Computed values

Ba12Zn11PdZr2S28 (space group Fmm2) by HSEsol => volume per atom 23.7 Å^3/atom